α-Al2O3 [R-3c], C on Al's site next to interstitial O, charge +2, C1 symmetry by RPBE at r2SCAN's lattice → mean separation of the defect's carbon atom from 3 neighbouring oxygen atoms 1.393 angstrom, length of the defect's O-O bond 1.427 angstrom
alpha-quartz silicon(IV) oxide, complex of Si-site C and a native O interstitial, C1 geometry, q = +1 by PBEsol at r2SCAN's lattice → mean separation of the defect's carbon atom from 3 neighbouring oxygen atoms 1.290 angstrom, length of the defect's O-O bond 1.335 angstrom